First-principles data

With r2SCAN, we obtain for Pd2PtCd2S8 (C2/m) a mean first-shell distance at the S site of 2.484 Å.